| Crystal | Symmetry | Method | Remark | Hole effective mass mh* harmonically averaged over directions [m_e] |
|---|---|---|---|---|
| B2PN | P-4m2 | RPBE | - | 0.289 |
| LuYGa2O6 | P4/mmm | PW91 | - | 0.797 |
| ordered Al0.75In0.25N | Cm | mBJ | doubtful | 1.127 |
| TiSiO4 | F-43m | GGA-PBE | doubtful | 1.622 |